First-principles data

r²SCAN predicts that the tetragonal Rh2CoSb(101) surface (terminated by half a layer of Sb over Rh) has a surface energy of 1.81 J/m². r2SCAN+rVV10 gives the (100) surface plane of antimony selenide (Sb2Se3) [C2/m] (terminated by Se over Sb) a surface energy of 0.20 J/m². r2SCAN+U predicts that the SrCaVF6(10-10) surface [P-31c] (terminated by VF2 (out of CaVF2) over 2 F, Ca (out of CaVF2) and 2 F) has a surface energy of 0.88 J/m². r²SCAN predicts that the Sr2BN2Cl(100) surface [Pnma] (terminated by Cl over Sr) has a surface energy of 0.35 J/m². r²SCAN predicts that the TiPt8(301) surface [I4/mmm] (terminated by TiPt8 over TiPt8) has a surface energy of 1.86 J/m². r²SCAN predicts that the NaAuIn2(100) surface [Cmcm] (terminated by NaAuIn2 over NaAuIn2) has a surface energy of 0.69 J/m². r²SCAN predicts that the MnIr5(100) surface [P2/m] (terminated by half a layer of Mn over Ir) has a surface energy of 2.77 J/m². r²SCAN gives the KSb2(PO4)(SO4)2(010) surface [P-1] (terminated by half a layer of O over half a layer of O and OS) a surface energy of 0.17 J/m².